Computed values

monoclinic hafnium zirconate (HfZrO4) [Pc], Mn(Hf) center, spin magnetic moments of 4 and 5 μB in charge states -1 and -2, respectively by HISS (remark: the host also self-traps holes; such barriers missed their lab check, and real ones can be far lower) => Marcus-theory energy barrier to hole capture, initial charge -2 0.32 eV
AlHI2* dissociation to AlI2* + H* on the CoAl(110) surface exposing both Al and Co by RPBE//rev-vdW-DF2 (remark: this method puts whole depositions too far uphill; an adsorbate has partly split; a bond is so stretched that an adsorbate may be little more than its pieces) => reaction energy relative to isolated adsorbed species, without coadsorbate interactions -0.71 eV
EI fragmentation NiCl + e⁻ → Cl⁺ + Ni + 2e⁻ in the gas phase by PBE0-D3(BJ)//ωB97X-D3(BJ) (remark: not checked against measurements; the double hybrid and the other functionals disagree) => thermochemical threshold at 0 K 16.72 eV
gaseous GaBr3(PMe3)⁺, doublet, cation of: tribromo(trimethylphosphine)gallium by ωB97X-D3(BJ) => Ga–Br distance (center to ligand) 2.258 Å, d(Ga–P) 2.752 Å, Br–Ga–Br valence angle 120 degrees, Br-Ga-P bond angle (min.) 88 degrees, largest bromine–gallium–phosphorus bond angle 89 degrees
gas-phase dissociative ionization e⁻ + AlMe(OH)2 → Al(OH)2 + CH3⁺ + 2 e⁻ by B2GP-PLYP-D3(BJ)//ωB97X-D3(BJ) (remark: not checked against measurements) => thermochemical threshold at 0 K 13.30 eV
amorphous InGaZnO_x (In/Ga/Zn molar ratio 2/1/2), Zn atom (bonded to 4 O; 2.45 Å from the defect) at interstitial H (charge +1; as a hydroxyl; nearest metals Zn at 2.4 Å, Zn at 2.5 Å, In at 2.8 Å, Ga at 3.0 Å and In at 3.1 Å) by r²SCAN (remark: such values missed their lab check; a learned potential made the glass) => ⁶⁷Zn quadrupolar coupling constant C_Q 16.1 MHz, EFG tensor asymmetry 0.82
intermediate state in Si-O bond cleavage by HCl(aq) in SiO2 modeled as the cluster Si(OH)2F-OSi(OH)3, 3 further explicit waters, etchant at 1 mol/L, its parts already together, associative path; at this point: adduct by ωB97M-V/SMD//B3LYP-D4 => Wiberg bond index (WBI) for the Si-O bond to the departing group 0.42, IAO atomic charge at the Si centre 1.82 e, q_IAO(leaving O) -0.87 e, new-bond Si–Cl Wiberg index 0.61
a free-standing (101) film of 8 cation layers cut from polar orthorhombic (Pca21) ZrO2, polar axis c, with 1 × (O replaced by NH) on each face per 37 Å² cell by HSE06 on r²SCAN+rVV10 geometries (remark: not checked against measurements; it may have no barrier to the lower form; sensitive to the arrangement of H; only metastable; the k-mesh can miss a band edge) => bulk-referenced electron affinity (positive polarization face) 0.55 eV, bulk-referenced electron affinity (negative polarization face) 2.98 eV
aqueous oxidation of the Si-H bond of Si-H on the dimer of a nine-atom cage cut from Si(100) and capped with H (a cluster model of silicon) by H2O2, 3 more waters included explicitly, 1 mol dm⁻³ etchant, oxidation proceeds stepwise by PBE0-D3(BJ)/SMD//B3LYP-D4 (remark: this method missed its lab check; the change with temperature is unreliable) => log10 of the per-bond transition state theory rate in s⁻¹ at 80 °C in 1 M etchant -7.2
P at the Σ7 (321)[-111] symmetric tilt grain boundary in fcc Ir, one solute atom per 0.83 nm² by PBEsol (remark: only its sign in r2SCAN was checked against measurements) => ΔW_sep per solute atom (Rice-Wang), as-cleaved solute site, negative for embrittlement -0.65 eV
gas-phase dissociative ionization e⁻ + WO2(OMe)2 → WO2(OMe) + OCH3⁺ (rearranged) + 2 e⁻ by r²SCAN-D4//ωB97X-D3(BJ) (remark: not checked against measurements) => thermochemical threshold at 0 K 11.98 eV
NH3 adsorbed on hydroxylated β-Ga2O3(010), with 5.8 terminal OH and 5.8 bridging OH per nm², coverage 0.73 per nm², intact by RPBE-D3//r²SCAN+rVV10 (remark: not checked against measurements) => adsorption energy (negative if bound) -1.03 eV
the asymmetric 46.4° grain boundary (12 -11 5)/(16 -3 -5) (Σ29) in fcc Al by r²SCAN + Landauer transport (remark: this method missed its lab check; a lower structure may exist) => resistance-area product 0.317 fΩ m², ⟨R⟩ for electrons impinging from the (12 -11 5) grain 29.6 %, ⟨R⟩ for electrons impinging from the (16 -3 -5) grain 32.4 %, area-normalized Landauer conductance 0.9783 ×10¹⁵ S/m²
amorphous In-Ga-Zn oxide (In:Ga:Zn = 2:1:3), Zn atom (bonded to 4 O at 1.92 to 2.04 Å), defect-free, quenched sample 2 by r²SCAN (remark: such values missed their lab check; a learned potential made the glass) => ⁶⁷Zn quadrupolar coupling constant C_Q 15.8 MHz, EFG tensor asymmetry 0.81
gaseous SeO2(OH)2, name: dihydroxodioxoselenium by binary-encounter-Bethe (BEB) theory on Hartree-Fock orbitals with an ωB97M-V threshold (remark: not checked against measurements) => electron collisional ionisation rate coefficient in a Maxwellian plasma with kT_e = 2 eV 4e-17 m³/s, electron collisional ionisation rate coefficient in a Maxwellian plasma with kT_e = 3 eV 5.4e-16 m³/s, electron collisional ionisation rate coefficient in a Maxwellian plasma with kT_e = 5 eV 5.3e-15 m³/s, electron collisional ionisation rate coefficient in a Maxwellian plasma with kT_e = 10 eV 3.9e-14 m³/s
amorphous Si28B6P4O75 (BPSG, 3 B : 2 P : 14 Si), reaction P-O + H2 → P-H + H-O of one molecule with one P-O bond, one site chosen for a low-lying TS, bond length 1.56 Å, attacked P neighbors: 4 O, leaving O neighbors: 1 P + 1 Si, P–O–Si angle: 152° by r²SCAN on r²SCAN+rVV10 geometries (remark: barely checked against measurements; the glass is a bond-switching model; other bonds change too; probably about 0.2 eV too low, to judge by coupled cluster on molecules; the highest of 3 saddles; the H passes by way of another atom; a higher saddle may lie on the way) => energy of the transition state with respect to the separated reactants (free molecule and glass) 1.75 eV, barrier to reaction from the molecule's energetically most favourable state beside the bond 1.36 eV
oxygen interstitial defect in a-In-Zn-O, In/Zn = 1/3, at a site where it rests at charge 0 as a peroxide ion, with O bonded to Zn at 2.06 Å, Zn at 2.06 Å, In at 2.40 Å, and O bonded to Zn at 1.96 Å, Zn at 2.16 Å, Zn at 2.24 Å by HSE06 (remark: a learned potential made the glass; not checked against measurements, and a related check on crystals missed; one site in one model; includes a lasting rearrangement of the glass) => ε(0/-2) − Ev 1.47 eV
zinc-blende ZnS [F-43m], interstitial P, in the lowest form on its migration path by r²SCAN (remark: a rival form or path lies close; not checked against measurements) => charge-state -1 relaxation volume, Fermi level pinned to the valence band edge 22.3 Å3, trace of the relaxation volume tensor for q = -1, EF at the CBM 12.9 Å3
O at the grain boundary of a Σ13 (431)[-111] symmetric tilt bicrystal of bcc Mo, interstitial impurity, 3.95 impurity atoms per nm² by r²SCAN => shortest oxygen-molybdenum distance 2.07 Å, QTAIM (Bader) atomic charge of the O solute -1.21 e, expansion normal to the boundary relative to the clean boundary 0.16 Å
a shorted capacitor of polar (Pca21) Hf0.5Zr0.5O2 (111) between Ru(0001) electrodes, 6 cation planes thick, ordered alloy, hcp Ru strained to fit the film, abrupt single-domain model, polarization counted from cubic fluorite, with Ta in place of all the outermost cations and 1/2 O added for each outermost cation at its top interface by RPBE on r²SCAN+rVV10 geometries (remark: not checked against measurements; such voltages were far off in lab checks, mostly with the wrong sign) => built-in potential at zero displacement field (top minus bottom electron barrier) -0.54 V
Y-doped wurtzite AlN with Y on 25% of cation sites, confined to alternate (0001) planes, variable-cell relaxation to zero stress, Al36Y12N48 supercell by HSE06 (remark: the same calculation in r2SCAN+rVV10 missed its lab check) => optical dielectric constant normal to the c-axis 4.87, ion-clamped dielectric constant parallel to c 4.75
overlayer of AlCl on Al-terminated RuAl(100), A = 1.07 nm² by RPBE//rev-vdW-DF2 (remark: not checked against measurements) => mean energy of adsorption per adsorbed species at 9.3 nm⁻² (more negative = stronger binding, zero = unbound) -1.32 eV
B in place of one Si atom in the top plane of the Co/Si-terminated CoSi(100) surface by rev-vdW-DF2 => height of the boron atom over the uppermost atoms of the pristine surface -0.43 Å, B off-centering distance 0.47 Å, B–Co NN distance 2.02 Å, B–Si NN distance 2.24 Å, partial charge on B from Bader analysis -0.28 e, maximum displacement of the host atoms 0.16 Å
the aqueous cleavage of the Hf-O bond of Hf(OH)3-OHf(OH)3 (a cluster model of HfO2) by HF2⁻, 1 further explicit water, etchant at 1 mol/L, a path on which the metal first binds the new group by LC-ωPBE-D3(BJ)/SMD//B3LYP-D4 (remark: this method missed its lab check; the change with temperature is unreliable; the metal has fewer neighbors than in many solids, so may react far more easily than its film; the metal may hold too few waters; with so few waters the separated reactants lie too high, so the etchant seems too reactive; ωB97M-V's barriers on metals are below measured ones; forms with a further bridge, which can be much lower, were left out) => log10 of the per-bond transition state theory rate in s⁻¹ at 80 °C in 1 M etchant 3.5
a free-standing (112) film of 8 cation layers cut from tetragonal (P42/nmc) HfO2, indexed on a 3.6 × 3.6 × 5.2 Å cell, with 5 H2O taken up on each face per 36 Å² cell by r²SCAN+rVV10 (remark: not checked against measurements; the film left that phase as it relaxed, and what it became depends on the search) => relative change in interlayer spacing from the bulk value for cation layers 1 and 2 (layer 1 at the surface, mean of the two faces) -10.7 %, relative change in interlayer spacing from the bulk value for cation layers 2 and 3 (layer 1 at the surface, mean of the two faces) 12.3 %, relative change in interlayer spacing from the bulk value for cation layers 3 and 4 (layer 1 at the surface, mean of the two faces) -11.4 %, relative change in interlayer spacing from the bulk value for cation layers 4 and 5 (layer 1 at the surface, mean of the two faces) 12.7 %
reactant complex of the gas-phase protolysis Pt(acac)2 + HCOOH → Pt(HCOO)(acac) + Hacac, singlet; Hacac: acetylacetone (enol), acac: acetylacetonate by ωB97M-V//ωB97X-D3(BJ) (remark: not checked against measurements) => H(298 K) − ΣH(free reactants, 298 K) -37.2 kJ/mol
aqueous reaction HF + Si(OH)3(OSiF(OSi(OH)3)2) → Si(OH)4 + Si(OH)3(OSiF2(OSi(OH)3)), 1 mol dm⁻³ in pure water, undissociated forms, no explicit solvent by LC-ωPBE-D3(BJ)/SMD//B3LYP-D4 (remark: checked against only a few measurements; the continuum hydrates HF too weakly) => Gibbs free energy of reaction at 25 °C -10.3 kJ/mol
dissociative electron ionisation of an isolated Sc(NH2)3 molecule into Sc(NH2)2⁺, neutral NH2 and 2 outgoing electrons by PBE0-D3(BJ)//ωB97X-D3(BJ) (remark: not checked against measurements) => thermochemical threshold at 0 K 9.96 eV
intermediate in the aqueous cleavage of the Si-O bond of Si(OSiH3)F2-OSiH3 (a cluster model of SiO2) by HF with acetic acid, 3 further explicit waters, etchant at 1 mol/L, its parts already together, associative path; at this point: adduct by ωB97M-V/SMD//B3LYP-D4 => Wiberg bond index (WBI) for the Si-O bond to the departing group 0.67, IAO atomic charge at the Si centre 1.99 e, q_IAO(leaving O) -1.00 e
dissociative electron capture by gaseous LuOF to give LuO⁻ and atomic fluorine by r²SCAN-D4//ωB97X-D3(BJ) (remark: not checked against measurements) => thermochemical threshold at 0 K 4.38 eV
hydrogen interstitial defect in a-Ga-Zn-O, Ga/Zn = 1/2, mean over 3 sites with 2 Zn around the hydroxyl's O, Fermi level at the conduction band minimum, against ½H2 by HSE06 (remark: a learned potential made the glass; not checked against measurements) => formation energy in charge state +1 -0.69 eV
amorphous InGaZnO4, O atom (bonded to 2 In, 1 Ga and 1 Zn; 2.99 Å from the defect) at an O vacancy holding one H (charge -1; as H on metal; the missing O was bonded to 1 In, 1 Ga and 1 Zn; nearest metals Ga at 1.4 Å, In at 1.7 Å, Zn at 2.2 Å, Zn at 3.3 Å and In at 3.5 Å) by HSE06 on r²SCAN geometries (remark: such values missed their lab check; a learned potential made the glass; metals trap two of the electrons, and in HSE06 such forms are almost never as stable as charge +1) => electric quadrupole coupling constant C_Q of the O-17 nucleus -1.48 MHz